First-principles data

compound & space group & method & Debye temperature from elastic constants [K] \\
\hline
ordered AlP$_{0.4}$As$_{0.2}$Sb$_{0.4}$ & #44 & SevenNet-0 (machine-learned potential) & 312.9 \\
BaNiGe$_{2}$ & #166 & PBEsol & 284.8 \\
Hf$_{3}$ZnO & #63 & r2SCAN & 350.0 \\
HfZrBi & #62 & PBEsol & 222.5 \\
MgHf2Zr & P4mm & PBEsol & 253.1 \\
Li$_{2}$SiSe$_{3}$ & #36 & r2SCAN & 244.5 \\
AuAsO$_{4}$ & #15 & r2SCAN & 214.3 \\
ordered AgBS$_{0.5}$Se$_{1.5}$ & #5 & PBEsol & 256.9 \\
Sb$_{2}$Te$_{3}$Se$_{2}$ & #8 & r2SCAN+D3(BJ) & 125.8 \\
Ti$_{2}$CSn & #12 & r2SCAN & 452.8 \\
ordered Sr$_{0.5}$Ca$_{1.5}$Si & #26 & PET-OMat-S+D3(BJ) (machine-learned potential) & 326.0 \\
ScNbB3 & Cmcm & PBEsol & 933.4 \\
In4GaP2As3 & C2 & PET-MAD-S 1.6 (machine-learned potential) & 272.4 \\
CoPdAu2Sn4 & C2/m & PBEsol & 225.4 \\
Ti$_{3}$Ir$_{2}$NiSi$_{3}$ & #189 & PBEsol & 410.2 \\
CrPdPt3 & Cm & PET-OMat-S (machine-learned potential) & 295.2 \\
Mg$_{6}$STe$_{5}$ & #12 & PET-OMat-S (machine-learned potential) & 304.6 \\
ZrZn$_{2}$Sb & #119 & PBEsol & 366.5 \\
CaMgTi$_{4}$O$_{8}$ & #38 & r2SCAN & 680.1 \\
In$_{3}$AsS$_{2}$ & #71 & PBEsol & 273.8 \\
Y$_{2}$CuSe & #63 & PBEsol & 280.4 \\
BaPtNiAl$_{5}$ & #44 & PBEsol & 372.8 \\
MgAl$_{2}$SnO$_{6}$ & #146 & PBEsol & 730.7 \\
ordered Ga$_{0.2}$Al$_{0.8}$P$_{0.8}$As$_{0.2}$ & #44 & SevenNet-0 (machine-learned potential) & 404.5 \\